Simulation summary

IGZO (InGaZnO4) (P2/m), v_O-N_O pair, Ga and Zn ordered in rows, charge 0, spin 1/2, on the O site with 2 Ga and 2 Zn at a mean 1.99 Å and the O site with 2 Ga and 2 Zn at a mean 2.03 Å, about C1 symmetry, nucleus: Ga with 4 O at 1.90 to 2.07 Å, with the most spin; PBEsol on HSE06 geometries (remark: this charge is never the stable one); ⁶⁹Ga nuclear quadrupole coupling eQV_zz/h 32.4 MHz; Voronoi spin population of the atom 0.237 electrons
wurtzite gallium nitride (P6_3mc), v_Ga-Ge_Ga pair, charge +1, spin 3/2, about C1 symmetry, nucleus: Ga with 4 N at 1.92 to 1.97 Å, 5.18 Å from the atom with the most spin; r²SCAN on HSE06 geometries (remark: the ground state is unsure); ⁶⁹Ga nuclear quadrupole coupling eQV_zz/h -9.78 MHz; Voronoi spin population of the atom -0.006 electrons